Within r2SCAN + spin-orbit coupling, YVS4 (space group P-1) is found to have a valence-band spin splitting Δv of 0.00 meV, a coefficient α of the SOC-induced valence-band spin splitting of 0.00 eV Å, a conduction-electron spin splitting of 0.00 meV and a k-linear conduction-band spin-splitting coefficient of 0.00 eV Å.

Within r2SCAN + spin-orbit coupling, thio-LISICON Li4GeS4 is found to have a valence-band spin splitting Δv of 0.00 meV, a coefficient α of the SOC-induced valence-band spin splitting of 0.00 eV Å, a conduction-electron spin splitting of 0.00 meV and a k-linear conduction-band spin-splitting coefficient of 0.00 eV Å.

La4N2TeSe2 (space group No. 12) was studied in r2SCAN + spin-orbit coupling, where its valence-band spin splitting Δv equals 0.00 meV, its coefficient α of the SOC-induced valence-band spin splitting equals 0.00 eV Å, its conduction-electron spin splitting equals 0.00 meV and its k-linear conduction-band spin-splitting coefficient equals 0.00 eV Å.

Within r2SCAN + spin-orbit coupling, ordered In0.25Ga0.75N (space group No. 8) is found to have a valence-band spin splitting Δv of 0.00 meV and a conduction-electron spin splitting of 0.00 meV.

Within r2SCAN + spin-orbit coupling, SrThN2 (space group No. 166) is found to have a valence-band spin splitting Δv of 0.00 meV, a coefficient α of the SOC-induced valence-band spin splitting of 0.00 eV Å, a conduction-electron spin splitting of 0.00 meV and a k-linear conduction-band spin-splitting coefficient of 0.00 eV Å.

Cs3(B12H12)Cl (space group No. 166) was studied in r2SCAN + spin-orbit coupling, where its valence-band spin splitting Δv equals 0.00 meV, its coefficient α of the SOC-induced valence-band spin splitting equals 0.00 eV Å, its conduction-electron spin splitting equals 0.00 meV and its k-linear conduction-band spin-splitting coefficient equals 0.00 eV Å.

Within r2SCAN + spin-orbit coupling, CsTlO2 (space group No. 166) is found to have a valence-band spin splitting Δv of 0.00 meV, a coefficient α of the SOC-induced valence-band spin splitting of 0.00 eV Å, a conduction-electron spin splitting of 0.00 meV and a k-linear conduction-band spin-splitting coefficient of 0.00 eV Å.

Within r2SCAN + spin-orbit coupling, CsBeP (space group No. 12) is found to have a valence-band spin splitting Δv of 0.00 meV, a coefficient α of the SOC-induced valence-band spin splitting of 0.00 eV Å, a conduction-electron spin splitting of 0.00 meV and a k-linear conduction-band spin-splitting coefficient of 0.00 eV Å.

Within r2SCAN + spin-orbit coupling, MgICl (space group No. 11) is found to have a valence-band spin splitting Δv of 0.00 meV, a coefficient α of the SOC-induced valence-band spin splitting of 0.00 eV Å, a conduction-electron spin splitting of 0.00 meV and a k-linear conduction-band spin-splitting coefficient of 0.00 eV Å.

Within r2SCAN + spin-orbit coupling, C7H5ClN2O2 (space group P-1) is found to have a valence-band spin splitting Δv of 0.00 meV, a coefficient α of the SOC-induced valence-band spin splitting of 0.00 eV Å, a conduction-electron spin splitting of 0.00 meV and a k-linear conduction-band spin-splitting coefficient of 0.00 eV Å.

Within r2SCAN + spin-orbit coupling, Zr2NiPdSn2 (space group No. 6) is found to have a valence-band spin splitting Δv of 0.00 meV, a conduction-electron spin splitting of 0.00 meV and a k-linear conduction-band spin-splitting coefficient of 0.09 eV Å.

TlI-type AgCl (space group Cmcm) was studied in r2SCAN + spin-orbit coupling, where its valence-band spin splitting Δv equals 0.00 meV, its coefficient α of the SOC-induced valence-band spin splitting equals 0.00 eV Å, its conduction-electron spin splitting equals 0.00 meV and its k-linear conduction-band spin-splitting coefficient equals 0.00 eV Å.

Within r2SCAN + spin-orbit coupling, Ba2TiS4 (space group No. 14) is found to have a valence-band spin splitting Δv of 0.00 meV, a coefficient α of the SOC-induced valence-band spin splitting of 0.00 eV Å, a conduction-electron spin splitting of 0.00 meV and a k-linear conduction-band spin-splitting coefficient of 0.00 eV Å.

Within r2SCAN + spin-orbit coupling, Rb5HCl4 (space group No. 71) is found to have a valence-band spin splitting Δv of 0.00 meV, a coefficient α of the SOC-induced valence-band spin splitting of 0.00 eV Å, a conduction-electron spin splitting of 0.00 meV and a k-linear conduction-band spin-splitting coefficient of 0.00 eV Å.

Within r2SCAN + spin-orbit coupling, Rb2PbTh2Te6 (space group No. 12) is found to have a valence-band spin splitting Δv of 0.00 meV, a coefficient α of the SOC-induced valence-band spin splitting of 0.00 eV Å, a conduction-electron spin splitting of 0.00 meV and a k-linear conduction-band spin-splitting coefficient of 0.00 eV Å.

Within r2SCAN + spin-orbit coupling, Ca2AsP (space group P3m1) is found to have a valence-band spin splitting Δv of 0.00 meV, a conduction-electron spin splitting of 0.00 meV and a k-linear conduction-band spin-splitting coefficient of 0.06 eV Å.